Calculated properties

## As on Si's site with added H near the interface of SiO2 on Si0.75Ge0.25(001) strained to Si, Si$_{0.75}$Ge$_{0.25}$ side of interface 1, d = 3.5 Å
r²SCAN results
remark: one site in one model; the passivant doesn't stay bonded at the defect; its depth differs with its charge; this method missed its lab check
r(Si-H) at charge 0: 1.553 Å
ω$_{e}$ of the Si-H stretch, charge state 0: 1741 cm⁻¹
anharmonic Si–H stretching frequency, charge state 0: 1639 cm⁻¹
Si-D stretch frequency in the harmonic approximation, charge state 0: 1253 cm⁻¹
anharmonic Si–D stretching-mode wavenumber (q = 0): 1200 cm⁻¹